{"formula": "B2 MgAg", "sg": "Pm-3m, #221", "case": "(110) slab, 11.6 Å film", "xc": "PBEsol+D3", "workfunction [eV]": 4.1}
{"formula": "S5 Te3 V2 W2", "sg": "Cm, #8", "xc": "r²SCAN+rVV10", "remark": "doubtful: it includes the strain energy of another functional's geometry", "ΔEf [eV per atom]": -0.7}